First-principles data

r2SCAN molecular dynamics run on clean Cu(111) surface after addition of 4.6 I/nm², recoil ejection of I from the surface, 3.092 eV I recoil perpendicular to and away from the surface, outermost site, 3 I–Cu surface bonds, cell area 0.66 nm², 0 K, one run finished: rise of the I (at 24.76 fs) = 0.52 Å, rise of the I (at 53.92 fs) = 1.05 Å, rise of the I (at 88.66 fs) = 1.57 Å, rise of the I (at 124.53 fs) = 2.00 Å, rise of the I (at 178.34 fs) = 2.51 Å, rise of the I (at 250.08 fs) = 3.04 Å